Simulation summary

Zn on In's site beside a vacancy of Se in free-standing monolayer InSe / HSE (remark: not checked against measurements) / formation energy when neutral (from hcp Zn, solid In and solid Se): 2.84 eV
Si0.5Ge0.5(100)-(2×1) with its dimer atoms each bearing one Cl, etch step (*Ge)(*Si)(*SiCl)GeCl + Cl(g) → (*Ge)(*SiCl)GeCl2 + *Si• (Cl• breaking the Ge-Si back bond, from the Ge side), at a site where one Ge atom starts bonded to Cl at 2.16, Si at 2.41, Si at 2.47, Ge at 2.44 Å, 1.22 nm² cell / HSE06-D3(BJ)//r²SCAN+rVV10 (remark: this method missed its lab check on barriers; one random arrangement of the alloy; other bonds change too; semilocal DFT tends to lower or remove radicals' barriers; the saddle may be that of another motion; without the halogen atom's spin-orbit coupling) / transition-state energy vs. reactants at infinite separation: -0.12 eV
fluorinated monoclinic HfO2(-111), with 18.3 F per nm², recoil ejection of HfF from the surface, kick along the outward normal to the group HfF as a whole with ligands that it shared with its neighbours, which has 4 Hf-O, 3 Hf-F and 1 F-Hf bonds to the surface and whose Hf lies 2.72 Å below the highest atom, 1.31 nm² cell at 0 K, one trajectory after a recoil of 22.25 eV / r²SCAN molecular dynamics (remark: may be off, as the trajectory didn't conserve energy well) / change in potential energy ΔU at t = 96.21 fs: 8.19 eV / change in potential energy ΔU at t = 115.67 fs: 11.02 eV / change in potential energy ΔU at t = 138.61 fs: 11.07 eV / change in potential energy ΔU at t = 165.76 fs: 12.56 eV / change in potential energy ΔU at t = 195.29 fs: 13.34 eV / change in potential energy ΔU at t = 220.39 fs: 13.23 eV
clean (0001) face of β-Si3N4, reaction WF5* → WF4* + F* (further dissociation; following WF6 → WF5* + F*; the grafted W is bonded to three N of the surface), 1.50 nm² cell / r²SCAN+rVV10 (remark: not checked against measurements; the starting surface has a lower form) / reaction energy (negative = exothermic): -1.96 eV / reaction energy for forming the product at the most favourable site found: -2.11 eV